Computed values

crystal & space group & system & theory & remark & result & measured \\
\hline
YSc2Rh3 & P4/mmm, no. 123 & Au_Rh defect (13-fold site), substitution level 1/12 & r2SCAN meta-GGA & - & density of states within about 0.4 eV of the Fermi level 0.455 states/eV per atom & - \\
ZrNbCAs & P-3m1, no. 164 & V_As⁰ defect, 32-atom supercell & MS0 & - & density of states within about 0.4 eV of the Fermi level 0.298 states/eV per atom & - \\
Ag3Sn & Pm-3m, no. 221 & Au_Ag defect, substitution level 1/24 & r2SCAN+rVV10 & doubtful & density of states within about 0.4 eV of the Fermi level 0.273 states/eV per atom & - \\
Au2Ag3 & C2/m, no. 12 & - & r2SCAN meta-GGA & - & density of states within about 0.4 eV of the Fermi level 0.244 states/eV per atom & - \\
NbRhPtPd & I-4m2 & - & HSE06 hybrid DFT & - & density of states within about 0.4 eV of the Fermi level 0.451 states/eV per atom & - \\
karelianite (vanadium sesquioxide) & - & - & r2SCAN meta-GGA & - & density of states within about 0.4 eV of the Fermi level 0.478 states/eV per atom; spin polarisation near the Fermi level 99.09 %; largest spin moment on one atom 1.659 μB & ordered moment 1.2 μB (for V) \\
nickel carbide (Ni3C) & R-3c, no. 167 & Ta_Ni defect, doped with 16.7% tantalum & MS-B86bl & doubtful: the average over energy may be far from the value at the Fermi level itself, and can even change the other way & density of states within about 0.4 eV of the Fermi level 0.553 states/eV per atom & - \\
RhPtAl2 & Cmmm & neutral Pt vacancy, 32-atom cell & WC & - & density of states within about 0.4 eV of the Fermi level 0.325 states/eV per atom & - \\
Hf3Pd4 & R-3, no. 148 & O_i⁰ defect, 28-atom supercell & rev-vdW-DF2 & - & density of states within about 0.4 eV of the Fermi level 0.627 states/eV per atom & - \\
Pt4S4Se3Te & Pm & neutral S vacancy (site 3 of 4), 24-atom cell & r2SCAN+D3(BJ) & - & density of states within about 0.4 eV of the Fermi level 0.268 states/eV per atom & - \\
SrMg6Zn4 & P-6m2, no. 187 & Pb_Mg defect (12-fold site), substitution level 1/18 & optPBE-vdW & - & density of states within about 0.4 eV of the Fermi level 0.371 states/eV per atom & - \\
La3Al4Ge2 & C2/m, no. 12 & Bi_Ge defect, substitution level 1/6 & GGA-PBEsol & - & density of states within about 0.4 eV of the Fermi level 0.380 states/eV per atom & - \\
TiMo & Pmmn, no. 59 & - & HISS & - & density of states within about 0.4 eV of the Fermi level 0.755 states/eV per atom & - \\
CaScCu2Ga2 & P-3m1, no. 164 & V_Ca⁰ defect, 36-atom supercell & GGA-PBEsol & - & density of states within about 0.4 eV of the Fermi level 0.555 states/eV per atom & - \\
Ti4CuAl & P4/mmm, no. 123 & Ti_Cu⁰ defect, 24-atom supercell & vdW-DF & - & density of states within about 0.4 eV of the Fermi level 1.072 states/eV per atom & - \\
Ru3Co3Ge2Si4 & Amm2 & neutral Co vacancy (site 2 of 3), 36-atom cell & GGA-PBEsol & - & density of states within about 0.4 eV of the Fermi level 0.513 states/eV per atom; spin polarisation near the Fermi level 1.84 %; net spin moment of the cell 2.997 μB; largest spin moment on one atom 0.646 μB & - \\
WRh & P-1, no. 2 & - & GGA-PBEsol & - & density of states within about 0.4 eV of the Fermi level 0.728 states/eV per atom & - \\
IrCuZn6 & Pmm2, no. 25 & Au_Cu defect, substitution level 1/4 & GGA-PBEsol & - & density of states within about 0.4 eV of the Fermi level 0.292 states/eV per atom & - \\
ZrTa5Mo6 & C2/m, no. 12 & - & DFT-LDA & - & density of states within about 0.4 eV of the Fermi level 0.913 states/eV per atom & - \\
Rh2AgCu3 & P4/mmm, no. 123 & - & GGA-PBEsol & - & density of states within about 0.4 eV of the Fermi level 1.059 states/eV per atom; spin polarisation near the Fermi level -8.20 %; largest spin moment on one atom 0.333 μB & - \\
LaFeSi & P4/nmm & - & PBEsol+SOC & - & density of states within about 0.4 eV of the Fermi level 0.917 states/eV per atom & - \\
Hf6CuAs2 & P31m, no. 157 & V_Hf⁰ defect (11-fold site), 27-atom supercell & r2SCAN meta-GGA & - & density of states within about 0.4 eV of the Fermi level 0.721 states/eV per atom & - \\
Rb2WClBr5 & I4mm & I substituting for Br (site 1 of 2), 1 in 20 & r2SCAN meta-GGA & - & density of states within about 0.4 eV of the Fermi level 0.823 states/eV per atom & - \\
Sc4P3S & Cmmm, no. 65 & - & HSE06 hybrid DFT & - & density of states within about 0.4 eV of the Fermi level 0.196 states/eV per atom; shear modulus (Hill average) 75.41 GPa; Young's modulus (Hill average) 182.9 GPa; highest zone-centre vibration of the computed cell 355.3 cm⁻¹; Poisson's ratio (Hill average) 0.212; longitudinal speed of sound in a polycrystal 7.740 km/s & - \\